Calculated properties

With PBEsol with a finer k-mesh on r2SCAN+rVV10 geometries, we obtain for a T-phase (P4mm) PbTiO$_{3}$ (001) layer between two grounded Pt (001) contacts (17 cation planes thick, ending in TiO2, fcc Pt strained to fit the film, abrupt single-domain model, with Hf in place of all the outermost cations at its top interface, at the top electrode) (remark: the same calculation in r2SCAN+rVV10 missed its lab check; a band edge may be pinned at the Fermi level; includes any change in the interface's bonding) an electron barrier with polarization pointing away from the electrode minus that with it pointing toward the electrode of -0.96 eV. With PBEsol with a finer k-mesh on r2SCAN+rVV10 geometries, we obtain for a shorted capacitor of wurtzite AlN (0001) between Co-ended CoSi2(001) electrodes (8 cation planes thick, fluorite-type CoSi2 strained to fit the film, abrupt single-domain model) (remark: the same calculation in r2SCAN+rVV10 missed its lab check; an electrode reconstructed; includes any change in the interface's bonding) an electron barrier with polarization pointing away from the electrode minus that with it pointing toward the electrode of 1.27 eV. With PBEsol with a finer k-mesh on r2SCAN+rVV10 geometries, we obtain for a ferroelectric o-phase (Pca21) ZrO$_{2}$ (001) layer between two grounded C-terminated TaC (111) contacts (8-cation-layer film, NaCl-type TaC coherently strained to it, single domain, atomically abrupt interfaces, cubic fluorite as the polarization reference) (remark: the same calculation in r2SCAN+rVV10 missed its lab check; an electrode reconstructed; includes any change in the interface's bonding) an electron barrier with polarization pointing away from the electrode minus that with it pointing toward the electrode of -0.03 eV. Calculations on a ferroelectric o-phase (Pca21) Hf$_{0.5}$Zr$_{0.5}$O$_{2}$ (111) layer between two grounded Mo-terminated MoN (0001) contacts (6-cation-plane slab with ordered cations, MoN in the NiAs structure epitaxially strained to the slab, atomically abrupt contacts, no domain walls, zero of polarization at cubic fluorite) with RPBE on r2SCAN+rVV10 geometries (remark: the same calculation in r2SCAN+rVV10 missed its lab check; the electrode is strained by up to 5.4%; includes any change in the interface's bonding) yield an electron barrier with polarization pointing away from the electrode minus that with it pointing toward the electrode of 0.25 eV. With RPBE on r2SCAN+rVV10 geometries, we obtain for a ferroelectric o-phase (Pca21) HfO$_{2}$ (001) layer between two grounded Nb-terminated NbN (111) contacts (8-cation-layer film, NaCl-type NbN coherently strained to it, single domain, atomically abrupt interfaces, cubic fluorite as the polarization reference) (remark: the same calculation in r2SCAN+rVV10 missed its lab check; includes any change in the interface's bonding) an electron barrier with polarization pointing away from the electrode minus that with it pointing toward the electrode of -0.62 eV. Calculations on a shorted capacitor of wurtzite Al0.67Sc0.33N (0001) between Pt(111) electrodes (8 cation planes thick, ordered alloy with zigzag chains of the rarer cation, fcc Pt strained to fit the film, abrupt single-domain model, with 1/3 N removed and 1/3 O added for each outermost cation at its top interface, at the top electrode) with RPBE on r2SCAN+rVV10 geometries (remark: the same calculation in r2SCAN+rVV10 missed its lab check; includes any change in the interface's bonding) yield an electron barrier with polarization pointing away from the electrode minus that with it pointing toward the electrode of 0.51 eV. With r2SCAN+rVV10, we obtain for a shorted capacitor of wurtzite Al0.67Sc0.33N (0001) on Ti-ended TiN(111) and under Al(111) (8 cation planes thick, ordered alloy with zigzag chains of the rarer cation, rock-salt TiN and fcc Al strained to fit the film, abrupt single-domain model, at the top electrode) (remark: this method missed its lab check; the bottom electrode is strained by up to 5.6%; an electrode reconstructed; includes any change in the interface's bonding) an electron barrier with polarization pointing away from the electrode minus that with it pointing toward the electrode of 0.04 eV, a change in electron Schottky barrier height on polarization reversal, scaled to a thick film (P away from minus toward the electrode) of 0.03 eV and an effective charge-screening length l$_{eff}$ of 0.001 angstrom. With TASK on r2SCAN+rVV10 geometries, we obtain for a wurtzite-phase Al$_{0.67}$Sc$_{0.33}$N(0001) layer between two rhodium (111) contacts held at the same potential (monodomain ferroelectric 8 cation layers thick, fcc Rh strained to be commensurate with it, less abundant cation ordered into zigzag chains, sharp interfaces) (remark: the same calculation in r2SCAN+rVV10 missed its lab check; includes any change in the interface's bonding) an electron barrier with polarization pointing away from the electrode minus that with it pointing toward the electrode of -0.07 eV. Calculations on a ferroelectric o-phase (Pca21) HfO$_{2}$ (111) layer between two grounded Mo-terminated MoN (0001) contacts (6 cation layers thick, NiAs-type MoN strained to match the film, abrupt interfaces, single domain, polarization referenced to cubic fluorite) with PBEsol with a finer k-mesh on r2SCAN+rVV10 geometries (remark: the same calculation in r2SCAN+rVV10 missed its lab check; the electrode is strained by up to 5.9%; includes any change in the interface's bonding) yield an electron barrier with polarization pointing away from the electrode minus that with it pointing toward the electrode of 0.10 eV. With PBEsol with a finer k-mesh on r2SCAN+rVV10 geometries, we obtain for a wurtzite-phase GaN(0001) layer between two tungsten (110) contacts held at the same potential (8 cation planes thick, bcc W strained to fit the film, single domain) (remark: the same calculation in r2SCAN+rVV10 missed its lab check; an interface reacted; a band edge is near the Fermi level in r2SCAN+rVV10, so carriers may spill into the film; includes any change in the interface's bonding) an electron barrier with polarization pointing away from the electrode minus that with it pointing toward the electrode of -1.00 eV. Calculations on a short-circuited TiN(111)/Al$_{0.67}$Sc$_{0.33}$N(0001)/TiN(111) capacitor with a wurtzite film and Ti-terminated electrodes (8 cation planes thick, ordered alloy with zigzag chains of the rarer cation, at +1% biaxial strain, rock-salt TiN strained to fit the film, abrupt single-domain model) with TASK on r2SCAN+rVV10 geometries (remark: the same calculation in r2SCAN+rVV10 missed its lab check; includes any change in the interface's bonding) yield an electron barrier with polarization pointing away from the electrode minus that with it pointing toward the electrode of -1.14 eV. Calculations on a shorted capacitor of wurtzite Al0.67Sc0.33N (0001) between Ti-ended TiB2(0001) electrodes (8 cation planes thick, ordered alloy with zigzag chains of the rarer cation, AlB2-type TiB2 strained to fit the film, abrupt single-domain model) with PBEsol with a finer k-mesh on r2SCAN+rVV10 geometries (remark: the same calculation in r2SCAN+rVV10 missed its lab check; the electrode is strained by up to 6.8%; sensitive to spin; includes any change in the interface's bonding) yield an electron barrier with polarization pointing away from the electrode minus that with it pointing toward the electrode of -1.03 eV. With r2SCAN+rVV10, we obtain for an orthorhombic (Pca2_1) Hf$_{0.5}$Zr$_{0.5}$O$_{2}$(111) ferroelectric capacitor with Ru(0001) electrodes at zero bias (6 cation planes thick, ordered alloy, hcp Ru strained to fit the film, abrupt single-domain model, polarization counted from cubic fluorite, with 1 O added for each outermost cation at its top interface, at the top electrode) (remark: this method missed its lab check; includes any change in the interface's bonding) an electron barrier with polarization pointing away from the electrode minus that with it pointing toward the electrode of 0.01 eV, a change in electron Schottky barrier height on polarization reversal, scaled to a thick film (P away from minus toward the electrode) of 0.01 eV and an effective charge-screening length l$_{eff}$ of 0.002 angstrom. With PBEsol on r2SCAN+rVV10 geometries, we obtain for a shorted capacitor of wurtzite AlN (0001) between Cu(111) electrodes (8 cation planes thick, fcc Cu strained to fit the film, abrupt single-domain model) (remark: the same calculation in r2SCAN+rVV10 missed its lab check; includes any change in the interface's bonding) an electron barrier with polarization pointing away from the electrode minus that with it pointing toward the electrode of 0.37 eV. With PBEsol with a finer k-mesh on r2SCAN+rVV10 geometries, we obtain for a wurtzite-phase ZnO(0001) layer between two iridium (111) contacts held at the same potential (thickness = 8 cation planes, misfit strain applied to the fcc Ir electrodes, abrupt interfaces and a single domain assumed) (remark: the same calculation in r2SCAN+rVV10 missed its lab check; carriers spilled into the film in r2SCAN+rVV10, so barriers and fields reflect a pinned band edge, not the interface; includes any change in the interface's bonding) an electron barrier with polarization pointing away from the electrode minus that with it pointing toward the electrode of -0.80 eV. With PBEsol with a finer k-mesh on r2SCAN+rVV10 geometries, we obtain for a shorted capacitor of tetragonal (P4mm) PbTiO3 (001) between VN(001) electrodes (17 cation planes thick, ending in PbO, rock-salt VN strained to fit the film, abrupt single-domain model) (remark: the same calculation in r2SCAN+rVV10 missed its lab check; the electrode is strained by up to 5.3%; carriers spilled into the film in r2SCAN+rVV10, so barriers and fields reflect a pinned band edge, not the interface; includes any change in the interface's bonding) an electron barrier with polarization pointing away from the electrode minus that with it pointing toward the electrode of -0.07 eV.